compound	symmetry	case	theory	remark	result
4H-carborundum	-	Si vacancy (V_Si), on the quasi-cubic site of Si, net spin 2 μB at charge -2 and 1 μB at charge -3	HSE06 + one-dimensional multiphonon theory	the carrier changes its orbital on the way; from an extrapolated curve; such values missed their lab check badly, and real capture can be far faster	direct non-radiative multiphonon capture cross-section for electrons at 300 K, defect initially in charge state -2 1.1e-20 cm²; direct non-radiative multiphonon capture cross-section for electrons at 150 K, defect initially in charge state -2 9.7e-22 cm²; direct non-radiative multiphonon capture cross-section for electrons at 450 K, defect initially in charge state -2 3.3e-20 cm²; direct multiphonon rate coefficient for electron capture at T = 300 K into the defect with initial charge q = -2 2.2e-13 cm³/s; activation energy of the electron capture cross-section near 300 K, charge state -2 0.08 eV
alpha-quartz SiO2	P3221	interstitial Ag, net spin 1 μB at charge 0 and 0 μB at charge -1, in a metastable form at charge -1	r2SCAN + one-dimensional multiphonon theory with HSE06 coupling	one charge is never the lowest (negative U); near or past the s-wave limit, so it only shows fast capture; such values missed their lab check badly, and real capture can be far faster	direct non-radiative multiphonon capture cross-section for electrons at 300 K, defect initially in charge state 0 9.2e-14 cm²
monoclinic hafnium(IV) oxide	P21/c	F substitutional on O complexed with interstitial H (F_O–H_i), on the O site with 3 Hf neighbours at a mean 2.08 Å, net spin 0 μB at charge +2 and 1 μB at charge +1	DD-r2SCAN + one-dimensional multiphonon theory with HSE06 coupling	one charge is never the lowest (negative U); the pair isn't bound at some charges; from an extrapolated curve; near or past the s-wave limit, so it only shows fast capture; such values missed their lab check badly, and real capture can be far faster	direct non-radiative multiphonon capture cross-section for electrons at 300 K, defect initially in charge state +2 2.1e-12 cm²
c-elemental silicon	-	interstitial Os (Os_i), net spin 1 μB at charge +1 and 2 μB at charge 0	r2SCAN + one-dimensional multiphonon theory with HSE06 coupling	from an extrapolated curve; other routes probably dominate; such values missed their lab check badly, and real capture can be far faster	direct MPE hole capture cross section at 300 K (initial charge 0) 3.1e-20 cm²
hexagonal gallium mononitride	-	Au substitutional on Ga (Au_Ga), net spin 3 μB at charge +1 and 2 μB at charge 0	r2SCAN + one-dimensional multiphonon theory with HSE06 coupling	from an extrapolated curve; such values missed their lab check badly, and real capture can be far faster	direct MPE hole capture cross section at 300 K (initial charge 0) 1.3e-14 cm²
monoclinic indium gallium zinc oxide (InGaZnO4)	P2/m	Sn substitutional on In complexed with an O vacancy (Sn_In–V_O), with its cations ordered, on the In site with 6 O neighbours at a mean 2.19 Å and the O site with 3 In + 1 Zn neighbours at a mean 2.12 Å, net spin 1 μB at charge +2 and 0 μB at charge +1	r2SCAN + one-dimensional multiphonon theory with HSE06 coupling	one charge is never the lowest (negative U); the pair isn't bound at some charges; from an extrapolated curve; such values missed their lab check badly, and real capture can be far faster	direct MPE hole capture cross section at 300 K (initial charge +1) 2.7e-19 cm²
cubic diamond (carbon)	-	Ni at a substitutional site (Ni_C), net spin 0 μB at charge +2 and 1 μB at charge +1	HISS + one-dimensional multiphonon theory with HSE06 coupling	such values missed their lab check badly, and real capture can be far faster	direct MPE hole capture cross section at 300 K (initial charge +1) 5.1e-18 cm²
beta-gallium sesquioxide	-	Mn substitutional on Ga (Mn_Ga), on the Ga site with 6 O neighbours at a mean 2.00 Å, net spin 3 μB at charge +1 and 4 μB at charge 0	HISS + one-dimensional multiphonon theory with HSE06 coupling	the host also self-traps holes; such values missed their lab check badly, and real capture can be far faster	direct MPE hole capture cross section at 300 K (initial charge 0) 1.9e-17 cm²